Calculated properties

HSE06 on r2SCAN geometries gives an In atom (neighbours O at 2.02, 2.02, 2.10 and 2.21 Å; H at 2.12 Å; nearest metal Zn at 2.93 Å; 2.12 Å from the defect) at an O vacancy holding two H (charge +1; as two H on metals; the missing O was bonded to 2 In, 1 Ga and 1 Zn; nearest metals In at 2.1 Å, Zn at 2.2 Å, Ga at 2.3 Å, In at 2.7 Å and Zn at 3.1 Å) in amorphous InGaZnO4 (a-InGaZnO4) (remark: a learned potential made the glass; the structure isn't a minimum in HSE06; this form is never the stable one in HSE06) a net s spin on the atom (in its PAW sphere) of -0.006 electrons, a net p spin on the atom (in its PAW sphere) of -0.003 electrons and a net d spin on the atom (in its PAW sphere) of 0.007 electrons.